Calculated properties

Task: estimate the binary-encounter-Bethe (BEB) theory on G0W0 levels//ωB97X-D3(BJ) result for gaseous SiMe2(NH2) (name: amidodimethylsilicon) (remark: not checked against measurements).
Answer: electron energy at the peak of the ionization cross section 68 eV

Task: estimate the HSE06 ΔSCF on r2SCAN geometries result for a Zn atom (neighbours O at 1.91, 2.01, 2.10 and 2.11 Å; nearest metal Ga at 3.14 Å) in a-GaZnO (Ga:Zn = 1:1) (undefected host, quenched structure no. 6) (remark: not checked against measurements; a learned potential made the glass).
Answer: core-level Zn 2p binding-energy shift (relative to its element's mean in the defect-free film) 0.32 eV

Task: estimate the harmonic transition-state theory on r2SCAN+rVV10//rev-vdW-DF2 result for Si3H8* → SiH3SiHSiH3* + H* on Si-terminated IrSi(011) (b < a < c) with 5.1 F nm⁻² preadsorbed (1.57 nm² surface supercell) (remark: the same calculation in rev-vdW-DF2 missed its lab check on clean surfaces' barriers; a bond is so stretched that an adsorbate may be little more than its pieces; an adsorbed state may be short-lived; the saddle is mainly another motion than the bond's breaking).
Answer: log10 of the backward rate constant in s⁻¹ (300 °C, per site at unit coverages) -8.1

Task: estimate the rev-vdW-DF2 result for cyclo[C(CH2CH3)(O)CHCCCH] adsorbed on Ir(100) (remark: this method missed its lab check).
Answer: formation energy (against CH4(g), H2O(g) and H2(g)) 6.40 eV

Task: estimate the HSE06 result for the P-vacancy pair (P_Ge–Vac_Ge) in diamond-cubic germanium [Fd-3m] (spin state with total moment 0 μB for defect charge -1 and 1 μB for defect charge -2) (remark: the spin is unsure; depends on the cell's size; such energies were too low in their lab check).
Answer: vertical emission energy if radiative (electron capture at charge -1) 0.29 eV, vertical photoionization energy (electron release from charge -2) 0.43 eV, vertical emission energy if radiative (hole capture at charge -2) 0.36 eV and vertical photoionization energy (hole release from charge -1) 0.50 eV

Task: estimate the harmonic transition-state theory on RPBE//rev-vdW-DF2 result for the reaction H2* → 2 H* on Al-terminated RuAl(100) precovered with 3.7 N(CH3)2 per nm² (1.07 nm² cell) (remark: the layer has a lower arrangement that the search missed; counts from the reactant's rearranged layer).
Answer: log10 of the backward rate constant in s⁻¹ (300 °C, per site at unit coverages) 1.8 and log10 of the reaction probability per collision from the gas (300 °C, if the layer doesn't block it) -11.8

Task: estimate the r2SCAN with a full core hole result for an O atom (neighbours Zn at 1.93 Å (which has 4 O), Zn at 1.96 Å (5 O), Zn at 1.99 Å (4 O), Zn at 2.06 Å (4 O)) in a-In–Ga–Zn–O with cation ratio In:Ga:Zn = 2:1:3 (pristine structure from quench run 5, 1 eV line broadening, absolute energy scale set by the measured peak of ZnO) (remark: such values missed their lab check; a learned potential made the glass).
Answer: onset of the O K-edge absorption (where the cross-section reaches 0.25 Mb) 532.41 eV, centroid of the O K-edge absorption (over 528 to 548 eV) 538.37 eV, peak energy of the O K-edge absorption (1st of 3 peaks) 534.8 eV, peak energy of the O K-edge absorption (2nd of 3 peaks) 536.7 eV and peak energy of the O K-edge absorption (3rd of 3 peaks) 543.9 eV

Q: What does LDA give for perovskite (BaTiO3)_8 containing 1 Ba-site Ca and 1 Ti-site Hf (single stress-free SQS, space group R3m, pseudocubic axes a ≤ b ≤ c, single-domain response at 0 K and constant strain) (remark: the same calculation in r2SCAN+rVV10 missed its lab check; the field probably drives it into or near another form; the cell is polar, so this may be a frozen ferroelectric's response)?
A: The permittivity between fields of ±1 MV/cm (along c) is 107, the polarization induced by 1 MV/cm (along c, in the stiffer sense) is 5.53 μC/cm², the energy density stored at 1 MV/cm (along c, in the stiffer sense) is 2.59 J/cm³, the polarization induced by 1 MV/cm (along c, in the softer sense) is 13.24 μC/cm² and the energy density stored at 1 MV/cm (along c, in the softer sense) is 8.57 J/cm³.